DFT results

Compound, Space group, System, Theory, Result
Ag2ZnSnS4 (silver zinc tin sulfide), #82, "H_i defect, in the growth that favours it most", r²SCAN with HSE06 band edges, formation energy at the VBM for charge state +1 0.39 eV; formation energy at the VBM for charge state -1 3.37 eV
Zn2SnSiN4, #31, "v_Sn defect, in equilibrium with the phases into which the crystal would decompose", r²SCAN with HSE06 band edges, formation energy at the VBM for charge state +4 4.34 eV; formation energy at the VBM for charge state +3 3.70 eV; formation energy at the VBM for charge state +2 4.44 eV; formation energy at the VBM for charge state +1 5.96 eV; formation energy at the VBM for charge state -1 8.00 eV; formation energy at the VBM for charge state -2 9.67 eV